DFT results

LaCu2AsP in Cmmm
functional: PET-OMat-S (machine-learned potential)
formation energy per atom: -0.7 eV/atom

Ba2CrNbO6 in Fm-3m, +1.6% uniaxial strain along [111], other dimensions held
functional: PBEsol
remark: not the ground state
magnetic moment per atom: 0.3 μ_B/atom

CrS (chromium monosulfide) in P63/mmc
functional: RPA@PBEsol
remark: not the ground state; doubtful: it includes the strain energy of another functional's geometry
formation energy per atom: -0.6 eV/atom
experiment: CrS (phase not stated): formation enthalpy -37.2 kcal/mol (298 K)

HfW2VO8 in C222, on the lattice of HfTi2VO8
functional: SCAN
magnetic moment per atom: 0.1 μ_B/atom